compound  space group  method  shear modulus [GPa]  modulus of elasticity [GPa]
hexagonal ordered ThMg₁.₅Cd₀.₅  P6₃/mmc, #194  r2SCAN+rVV10  35  86
orthorhombic ZrRh  Pnma, #62  DFT-r2SCAN  51  138
tetragonal Zn₂SiS₄  I4̄, #82  r2SCAN+rVV10  34  85
Ba2VO4  P21/c  r2SCAN+U  33  85
orthorhombic Zr₄CuO₂  Cmcm, #63  r2SCAN+rVV10  83  216
cubic Lu₆Al₂C  Fm3̄m, #225  r2SCAN+rVV10  55  131
tetragonal Rb₄OI  P4/nmm, #129  r2SCAN+rVV10  5  12
rhombohedral MnPd₂Al₄  R3̄m, #166  DFT-r2SCAN  67  172
hexagonal Zr₂GeTe  P6₃/mmc, #194  DFT-r2SCAN  58  146
rhombohedral Mg₃Pd₃Zn₂  R3m, #160  r2SCAN+rVV10  25  68
monoclinic WO₃  P2₁/c, #14  DFT-r2SCAN  48  108
stannite-type Cu₂ZnGeTe₄  -  DFT-r2SCAN  26  68
tetragonal Mo₄FeB₃  I4/mcm, #140  DFT-r2SCAN  162  411
B2 NiGa  Pm3̄m, #221  DFT (LDA)  53  146
cubic Ni₇Si₁₆As  Fm3̄m, #225  DFT-r2SCAN  28  79
monoclinic Ag₈Au₃  C2/m, #12  r2SCAN+rVV10  33  92